* cobalt disilicide [No. 225], isolated 3.99 nm thick (111) slab, 39-atomic-layer slab, Si-terminated on both sides, unrelaxed spacing of 0.77 Å to the subsurface Co layer, T = 300 K, transport along [10-1], projected onto atomic spheres: r2SCAN meta-GGA fraction of the ballistic conductance carried by layer 19 from the top (Si) 0.8 %, fraction of the ballistic conductance carried by layer 20 from the top (Co) 5.7 %
* Ir [Fm-3m], free-standing 1.09 nm thick (110) film, 8 atomic layers, with 9.5 N atoms/nm² adsorbed in an ordered layer on the top face, 300 K, current along [1-10], by projection on atomic spheres: r2SCAN meta-GGA (remark: the adsorbed layer is unstable against desorbing as molecules) proportion of the total ballistic conductance G_bal in atomic plane 6, counting from the top 11.0 %, proportion of the total ballistic conductance G_bal in atomic plane 7, counting from the top 13.4 %, proportion of the total ballistic conductance G_bal in atomic plane 8, counting from the top 15.9 %
* scandium trialuminide [No. 221], isolated 3.07 nm thick (111) slab, 13 atomic planes, ordered array of 3.5 N adatoms per nm² on the upper surface, at 300 K, current flow in the [10-1] direction, resolved by projecting onto atom-centered spheres: r2SCAN meta-GGA relative contribution of atomic layer 12 from the top (aluminum and scandium) to the ballistic conductance 8.4 %, relative contribution of atomic layer 13 from the top (aluminum and scandium) to the ballistic conductance 9.5 %
* nickel monosilicide [No. 62], isolated 0.84 nm thick (001) slab, 12 atomic layers thick, terminated on each side by Si 0.59 Å above the next Ni plane before relaxation, ordered top-side N adsorption at 5.9×10¹⁴ atoms/cm², [010] transport at 300 K, resolved by projection onto atom-centered spheres: r2SCAN meta-GGA fraction of the ballistic conductance carried by layer 12 from the top (Si) 4.4 %
* titanium mononitride [No. 225], isolated 0.64 nm thick (100) slab, 3 atomic planes, ordered array of 5.6 H adatoms per nm² on the upper surface, at 300 K, current flow in the [011] direction, resolved by projecting onto atom-centered spheres: r2SCAN meta-GGA (remark: the adsorbed layer is unstable against desorbing as molecules) fraction of the ballistic conductance carried by the adsorbed H atoms 0.0 %, relative contribution of atomic layer 1 from the top (titanium and nitrogen) to the ballistic conductance 21.2 %, relative contribution of atomic layer 2 from the top (titanium and nitrogen) to the ballistic conductance 41.4 %, relative contribution of atomic layer 3 from the top (titanium and nitrogen) to the ballistic conductance 37.4 %
* cobalt monosilicide [No. 198], isolated 0.44 nm thick (100) slab, 8 atomic planes, top and bottom both Co/Si-terminated, each 1.32 Å from the next Co/Si layer inward as cut, 300 K, transport along the in-plane <100> axis of lower conductance, from projections on atom-centered spheres: r2SCAN meta-GGA (remark: magnetic here, unlike the bulk, perhaps spuriously; functionals differ widely on its moments) fraction of the ballistic conductance carried by layer 7 from the top (Co) 16.5 %, fraction of the ballistic conductance carried by layer 8 from the top (Si) 4.2 %
* ruthenium aluminide [No. 221], isolated 2.95 nm thick (110) slab, 14 atomic planes, ordered array of 7.9 N adatoms per nm² on the upper surface, at 300 K, current flow in the [001] direction, resolved by projecting onto atom-centered spheres: r2SCAN meta-GGA (remark: magnetic here, unlike the bulk, perhaps spuriously; functionals differ widely on its moments) relative contribution of atomic layer 6 from the top (aluminum and ruthenium) to the ballistic conductance 7.3 %, relative contribution of atomic layer 7 from the top (aluminum and ruthenium) to the ballistic conductance 7.3 %, relative contribution of atomic layer 8 from the top (aluminum and ruthenium) to the ballistic conductance 7.3 %, relative contribution of atomic layer 9 from the top (aluminum and ruthenium) to the ballistic conductance 7.5 %, relative contribution of atomic layer 10 from the top (aluminum and ruthenium) to the ballistic conductance 7.5 %, relative contribution of atomic layer 11 from the top (aluminum and ruthenium) to the ballistic conductance 7.4 %
* copper [No. 225], isolated 1.24 nm thick (111) slab, 6 atomic planes, ordered array of 9 F adatoms per nm² on the upper surface, at 300 K, current flow in the [10-1] direction, resolved by projecting onto atom-centered spheres: r2SCAN meta-GGA proportion of the total ballistic conductance G_bal in atomic plane 6, counting from the top 17.0 %
* nickel monoaluminide [No. 221], isolated 1.07 nm thick (111) slab, 13 atomic layers, Al-terminated on both sides, ordered F adlayer of 7.1 atoms/nm² on the top surface, T = 300 K, transport along [10-1], projected onto atomic spheres: r2SCAN meta-GGA fraction of the ballistic conductance carried by layer 12 from the top (Ni) 10.0 %, fraction of the ballistic conductance carried by layer 13 from the top (Al) 1.7 %